DFT results

According to r²SCAN, molybdomenite (PbSeO₃) has a crystallographic density D_x of 6.95 g/cm^3, a signed distance to the hull of all other phases (positive above) of -57 meV per atom and a cohesive energy of 3.89 eV/atom. In experiments on it, the density is 7.07 g/cm³ (molybdomenite).
At the r²SCAN+D4 level, GaSe3S3Cl3 [P-1] shows a crystallographic density D_x of 3.00 g/cm^3.
According to r²SCAN, NiAs-type NiPo has a crystallographic density D_x of 11.01 g/cm^3, a signed distance to the hull of all other phases (positive above) of 102 meV per atom, a cohesive energy of 3.37 eV/atom and an electronic DOS g(E_F) of 0.60 per eV per atom.
According to r²SCAN+rVV10, Ge1 Li2 N2 [P2₁/c, no. 14] has a crystallographic density D_x of 3.84 g/cm^3 and a cohesive energy of 3.96 eV/atom.
According to r²SCAN, RaO [Fm-3m] has a crystallographic density D_x of 8.54 g/cm^3 and a cohesive energy of 4.68 eV/atom.
At the r²SCAN level, Cu(OH)F [P21/c] shows a crystallographic density D_x of 4.58 g/cm^3, a signed distance to the hull of all other phases (positive above) of 17 meV per atom and a cohesive energy of 3.78 eV/atom.
At the r²SCAN+U level, Ag1 Cr2 F5 O1 [P4/mbm, no. 127] shows a crystallographic density D_x of 4.81 g/cm^3 and a signed distance to the hull of all other phases (positive above) of 97 meV per atom.
According to r²SCAN, cubic RbNiF3 [Pm-3m] has a crystallographic density D_x of 4.95 g/cm^3, a signed distance to the hull of all other phases (positive above) of -25 meV per atom and a cohesive energy of 4.22 eV/atom. In experiments on RbNiF3 (6H, P63/mmc), the density is 4.742 g/cm³ (single crystal, X-ray density, X-ray diffraction).
At the GGA-PBE level, Re3 V1 [Pm3̄n, no. 223] shows a crystallographic density D_x of 17.16 g/cm^3, a signed distance to the hull of all other phases (positive above) of 189 meV per atom, a cohesive energy of 7.21 eV/atom and an electronic DOS g(E_F) of 1.09 per eV per atom.
According to r²SCAN+rVV10, MnPdAs [F-43m] has a crystallographic density D_x of 7.48 g/cm^3, a signed distance to the hull of all other phases (positive above) of 69 meV per atom, a cohesive energy of 4.05 eV/atom and an electronic DOS g(E_F) of 0.32 per eV per atom.
At the r²SCAN level, F6 Zn1 Zr1 [R3̄, no. 148] shows a crystallographic density D_x of 3.82 g/cm^3, a signed distance to the hull of all other phases (positive above) of 15 meV per atom and a cohesive energy of 5.04 eV/atom.
At the GGA-PBE level, Co9 S8 [Fm3̄m, no. 225] shows a crystallographic density D_x of 5.57 g/cm^3, a signed distance to the hull of all other phases (positive above) of -85 meV per atom, a cohesive energy of 4.58 eV/atom and an electronic DOS g(E_F) of 0.312 per eV per atom. As measured, it has a density of 5.22 g/cm³ (cobalt pentlandite, from X-ray cell, natural mineral) and a cohesive energy of 4.23 eV per atom.
At the r²SCAN+rVV10 level, cubic K₂ReCl₆ shows a crystallographic density D_x of 3.45 g/cm^3, a signed distance to the hull of all other phases (positive above) of -119 meV per atom and a cohesive energy of 3.60 eV/atom. When it is measured, the density is 3.34 g/cm³.
According to r²SCAN+U, NiCrO(AsO4) [C2/c] has a crystallographic density D_x of 4.80 g/cm^3.
According to r²SCAN, LiBC2N4 [Pc] has a crystallographic density D_x of 3.34 g/cm^3, a signed distance to the hull of all other phases (positive above) of 408 meV per atom and a cohesive energy of 5.45 eV/atom.
According to r²SCAN, B1 Li1 Pt6 [R3̄, no. 148] has a crystallographic density D_x of 17.33 g/cm^3, a signed distance to the hull of all other phases (positive above) of 94 meV per atom, a cohesive energy of 5.50 eV/atom and an electronic DOS g(E_F) of 0.72 per eV per atom.
According to r²SCAN, Cs1 Hf1 O3 Tl1 [I4mm, no. 107] has a crystallographic density D_x of 6.95 g/cm^3 and a cohesive energy of 5.40 eV/atom.
At the r²SCAN+U level, F7 Fe2 [Imma, no. 74] shows a crystallographic density D_x of 3.30 g/cm^3 and a signed distance to the hull of all other phases (positive above) of 27 meV per atom.
According to r²SCAN, Hf1 O2 [P2₁2₁2, no. 18] has a crystallographic density D_x of 10.72 g/cm^3, a signed distance to the hull of all other phases (positive above) of 81 meV per atom and a cohesive energy of 7.74 eV/atom. Measurements on Hf1 O2 (phase not stated) find a density of 10.01 g/cm³ and a cohesive energy of 7.98 eV per atom (atomization enthalpy at 298 K, from measured heats, thermochemical cycle).
According to r²SCAN, MnCrF4 [I41md] has a crystallographic density D_x of 3.83 g/cm^3, a signed distance to the hull of all other phases (positive above) of 68 meV per atom and a cohesive energy of 4.46 eV/atom.
At the r²SCAN+U level, Ni7 O8 [P2₁/m, no. 11] shows a crystallographic density D_x of 6.31 g/cm^3 and a signed distance to the hull of all other phases (positive above) of 51 meV per atom.
At the r²SCAN level, Ca2 Lu2 O5 [C2/m, no. 12] shows a crystallographic density D_x of 6.44 g/cm^3, a signed distance to the hull of all other phases (positive above) of 54 meV per atom and a cohesive energy of 6.52 eV/atom.
According to GGA-PBE, La4 O5 Se1 [C2/m, no. 12] has a crystallographic density D_x of 6.22 g/cm^3, a signed distance to the hull of all other phases (positive above) of 103 meV per atom and a cohesive energy of 6.67 eV/atom.
According to r²SCAN, La1 Rh1 Sb1 [Pnma, no. 62] has a crystallographic density D_x of 8.56 g/cm^3, a signed distance to the hull of all other phases (positive above) of -13 meV per atom, a cohesive energy of 5.07 eV/atom and an electronic DOS g(E_F) of 0.75 per eV per atom.
At the r²SCAN level, Ac1 Co1 O3 [R3̄c, no. 167] shows a crystallographic density D_x of 9.28 g/cm^3, a cohesive energy of 5.88 eV/atom and an electronic DOS g(E_F) of 0.087 per eV per atom.
According to r²SCAN, F6 K1 Li1 Zr1 [P4/nmm, no. 129] has a crystallographic density D_x of 3.09 g/cm^3 and a cohesive energy of 5.15 eV/atom.
At the GGA-PBE level, Be1 Na2 O2 [Ibam, no. 72] shows a crystallographic density D_x of 2.73 g/cm^3, a signed distance to the hull of all other phases (positive above) of 17 meV per atom and a cohesive energy of 4.30 eV/atom.
According to r²SCAN+rVV10, Ga2 Na2 S6 Sn1 [Fdd2, no. 43] has a crystallographic density D_x of 3.15 g/cm^3 and a cohesive energy of 3.68 eV/atom. In experiments on it, the density is 3.073 g/cm³ (α, orthorhombic, X-ray density).
At the r²SCAN level, tetragonal antiperovskite Cr₃AsN shows a crystallographic density D_x of 6.84 g/cm^3, a signed distance to the hull of all other phases (positive above) of 137 meV per atom, a cohesive energy of 3.99 eV/atom and an electronic DOS g(E_F) of 0.53 per eV per atom.
At the r²SCAN level, Bi1 Cs1 O3 [P3̄1c, no. 163] shows a crystallographic density D_x of 6.37 g/cm^3, a signed distance to the hull of all other phases (positive above) of -42 meV per atom and a cohesive energy of 3.54 eV/atom.
According to r²SCAN+U, K2NiMnF6 [I4/mmm] has a crystallographic density D_x of 3.70 g/cm^3 and a signed distance to the hull of all other phases (positive above) of -3 meV per atom.
According to r²SCAN+rVV10, Ca1 N1 Sr1 [R3m, no. 160] has a crystallographic density D_x of 2.98 g/cm^3, a signed distance to the hull of all other phases (positive above) of 19 meV per atom, a cohesive energy of 3.79 eV/atom and an electronic DOS g(E_F) of 0.28 per eV per atom.